First-principles data

Within GGA-PBEsol, Pt3Au (Pm-3m) is found to have a transverse speed of sound in a polycrystal of 1.741 km/s and an elastic Debye temperature of 235.1 K.

hexagonal lanthanum oxysulphide was studied in PET-OMat-S+D3(BJ) (machine-learned potential), where its mean lattice thermal conductivity at 300 K equals 10.90 W/(m K), its lattice thermal conductivity across the c axis at 300 K equals 12.05 W/(m K), its lattice thermal conductivity along the c axis at 300 K equals 8.610 W/(m K) and its mean lattice thermal conductivity at 300 K with a single isotope of each element equals 10.92 W/(m K). Measurements on La2O2S (P-3m1) find a thermal conductivity of 0.05 W/(cm K), or 5 W/(m K) (hexagonal, single crystal).

Within PBE+D3, 4H-ZnS (P63mc) is found to have a mean electron mass of 0.17 electron masses. Measurements on ZnS (hexagonal (C6v)) find an electron mass of 0.28 m_e (single crystal).

Within GGA-PBEsol, SnSi3 (P-4m2) (ε_[100] = -2.4%, uniaxial) is found to have a bulk modulus of 80 GPa.